Computed values

Crystal	Symmetry	Method	Conduction-band effective mass [mₑ]
Cs2Mo3O10	C2/c	r²SCAN	8.50
C8H4N8Tl2	C2/c	r2SCAN+rVV10	3.40
BaZn2(PO4)2	R-3	r²SCAN	0.48
BaCa(CO3)2	C2/c	r²SCAN	2.50
Na3La2CeS6	C2/m	r2SCAN+rVV10	0.90
CsTiSe3	P-1	r2SCAN+rVV10	1.50
Cs2AgAlCl6	P-3m1	r2SCAN+rVV10	0.43
Na2Ca3Si3O10	C2/c	r²SCAN	0.50
Ba4H4ICl3	P4mm	r2SCAN+rVV10	0.64
KGd2AgS4	Cmcm	r²SCAN	1.00
BaSbTe2F	P4/nmm	r2SCAN+rVV10	0.14
lammerite (Cu3(AsO4)2)	P21/c	r²SCAN	16.00